Simulation summary

Formula & Symmetry & Functional & Voigt–Reuss–Hill shear modulus [GPa] & Modulus of elasticity (Hill average) [GPa] & Elastic modulus C$_{11}$ [GPa] & Elastic modulus C$_{12}$ [GPa] & Elastic modulus C$_{44}$ [GPa] & Hill-averaged Poisson ratio \\
\hline
ordered Ta$_{0.5}$Nb$_{0.5}$ & Fd-3m, #227 & PET-OMat-S (machine-learned potential) & 20.76 & 59.90 & 219.8 & 151.9 & 14.77 & 0.443 \\